DFT results

r²SCAN+SOC gives a (100) film of lanthanum scandium germanide La₂ScGe₂ (about 8 Å thick (on the ordered crystal's own axes), with Ce for the outermost La) a DOS within ~0.2 eV of EF of 0.672 states/eV per atom, a largest local magnetic moment (spin contribution) of 1.190 μB and a maximum absolute local orbital moment of 0.228 μB.